Calculated properties

clean TiN(100), reaction [C6H5N]H* + AlHMe2 → [C6H5N]AlHMe* + CH4 (AlHMe2 = hydridodimethylaluminium) at a full inhibitor layer of aniline (bound by aniline → C6H6N* + ½ H2; 4.5 per nm²), 1.78 nm² of surface per supercell | optB88-vdW//r2SCAN+rVV10 (remark: not checked against measurements; the top may be a constrained point on the way into the layer) | transition-state energy (relative to the separated reactants): 0.60 eV
HfO₂ (amorphous, 6.7 surface F per nm²), reaction Ru(tmm)(CO)3 → Ru(tmm)(CO)2* + CO (Ru(tmm)(CO)3 = tricarbonyl(trimethylenemethane)ruthenium) at a full inhibitor layer of aniline (bound by aniline → aniline*; 3.3 per nm²), less one molecule per cell,, 1.19 nm² of surface per supercell | ωB97M-V//r2SCAN+rVV10 (remark: not checked against measurements; one patch of a glass that a learned potential made; the slab has a lower form) | transition-state energy (relative to the separated reactants): 1.01 eV | activation barrier (from the adsorbed state): 1.76 eV | shift of the transition-state energy by the inhibitor (inhibited less uninhibited surface, each at its best site): 0.26 eV | reaction energy (from the separated reactants to the adsorbed products): 0.51 eV | reaction energy (from the separated reactants to the separated products): 0.84 eV
clean Cu(111) surface, reaction SiH2(NEt2)2 → C8H21N2Si* + H* (by C-H scission; SiH2(NEt2)2 = bis(diethylamino)silane) at a full inhibitor layer of butanethiol (bound by BuSH → C4H9S* + ½ H2; 6.1 per nm²), 1.48 nm² of surface per supercell | optB88-vdW//r2SCAN+rVV10 (remark: not checked against measurements; a surface atom is drawn up, over an unknown barrier; from a constrained structure, not a true saddle) | transition-state energy (relative to the separated reactants): 2.59 eV | activation barrier (from the adsorbed state): 3.30 eV | shift of the transition-state energy by the inhibitor (inhibited less uninhibited surface, each at its best site): 2.75 eV
OH-terminated amorphous SiO₂ (4.1 OH nm⁻²), reaction O-H* + CoCp(CO)2 → O-Co(CO)2* + CpH (CoCp(CO)2 = dicarbonyl(cyclopentadienyl)cobalt) at a full inhibitor layer of (dimethylamino)trimethylsilane (bound by SiMe3(NMe2) + H* → SiC3H9* + C2H7N; 2.8 per nm²), less one molecule per cell,, 1.45 nm² of surface per supercell | ωB97M-V//r2SCAN+rVV10 (remark: not checked against measurements; one patch of a glass that a learned potential made; the slab has a lower form) | transition-state energy (relative to the separated reactants): 1.87 eV | activation barrier (from the adsorbed state): 2.55 eV | shift of the transition-state energy by the inhibitor (inhibited less uninhibited surface, each at its best site): 0.82 eV | reaction energy (from the separated reactants to the adsorbed products): 0.82 eV | reaction energy (from the separated reactants to the separated products): 1.61 eV